oxygen vacancy (V_O) close to the interface between amorphous Al2O3 and amorphous SiO2, a-Al2O3 side, 0.5 Å from interface 2, site with 3 Al nearest neighbors
functional: DFT-HSE06
remark: one site in one model; this method missed its lab check
isotropic Al-27 hyperfine coupling constant of the atom with the largest spin density, charge state +1: 952.0 MHz